Simulation summary

Within ωB97X-D3(BJ), the transition state of the gas-phase ligand exchange MoO2I2 + TiCl4 → MoO2ClI + TiCl3I (singlet path, step 2 of 2) is found to have a Mo–I distance (bond broken in the reaction) of 3.23 Å, a Mayer bond order of the Mo–I bond broken in the reaction of 0.29, a Ti–Cl distance (bond broken in the reaction) of 3.07 Å, a Mayer bond order of the Ti–Cl bond broken in the reaction of 0.15, a Mo-Cl internuclear distance for the bond formed in going from reactants to products of 2.31 Å and a bond order (Mayer) of the Mo–Cl bond formed on going from reactants to products of 0.86.